Computed values

* CoAlBO4 [Pnma]: r²SCAN+U formation energy from the elements -2.6 eV per atom
* SbPO4 [P4/nmm]: r²SCAN+rVV10 mass density 4.32 g cm⁻³, decomposition energy ΔE_d (compound minus competing phases) 134 meV/atom, cohesion energy 4.89 eV per atom [experimental value: SbPO4 (P21/m): density = 4.45 g/cm³ (X-ray density)]
* Y2Zr2O2N2I3F [Pmmn]: diffusion Monte Carlo on cohesion (with LDA's fixed nodes) diffusion Monte Carlo cohesive energy 5.99 eV per atom
* BaThZr2ON4 [P4/mmm]: DFT-r2SCAN cell volume per atom 16 Å3/atom
* Sr2ZnSiS5 [P2_1/c]: r²SCAN+rVV10 mass density 3.36 g cm⁻³, decomposition energy ΔE_d (compound minus competing phases) 26 meV/atom, cohesion energy 4.48 eV per atom
* CaNiScO4 [P2_1/c]: r²SCAN+U formation energy from the elements -2.7 eV per atom
* BaZnSb2O5 [Pnma]: DFT-r2SCAN formation energy from the elements -1.8 eV per atom
* Sc2FeRh4AlB2 [P4/mbm]: the RPA on formation and cohesion (on r²SCAN's orbitals) E_f (RPA) -0.87 eV per atom, cohesive energy in the random-phase approximation 5.78 eV per atom
* Fe2GeAs [P-6m2]: DFT-r2SCAN cell volume per atom 15 Å3/atom
* MnOsIrSn [F-43m]: DFT-r2SCAN incompressibility 226 GPa
* CmSBr [Pmmn]: DFT-HSE06 theoretical bandgap energy 3.6 eV
* WMo2N [P2_1/m]: DFT-r2SCAN cell volume per atom 13 Å3/atom
* RuIrO3 [R32]: DFT-r2SCAN mass density 10.58 g cm⁻³, decomposition energy ΔE_d (compound minus competing phases) 306 meV/atom, cohesion energy 5.09 eV per atom
* Br2O3 [P-1]: r²SCAN+rVV10 total magnetic moment per atom 0.0 Bohr magnetons per atom
* CuIn2GeO6 [Pbcm]: DFT-r2SCAN largest atomic magnetic moment 0.66 μ_B, saturation magnetic polarisation J_s 0.00 T, E(lowest non-FM order) − E(FM) -8 meV per magnetic atom
* Zn3Mn5O8 [R-3m]: r²SCAN+U stabilisation energy of the lowest-energy order found (collinear or non-collinear) with respect to the candidate's own magnetic order 4.9 meV per magnetic atom, energy gain of noncollinear order at fixed geometry 1.8 meV per magnetic atom, angle between the closest noncollinear magnetic moments 102 deg, noncollinear (NCL) energy gain ΔE vs. the lowest collinear (CL) state 0.5 meV per magnetic atom, noncoplanar stabilization energy relative to the most stable coplanar or collinear spin configuration 0.5 meV per magnetic atom, energy of the FM state above the lowest magnetic order (collinear or noncollinear) 51 meV per magnetic atom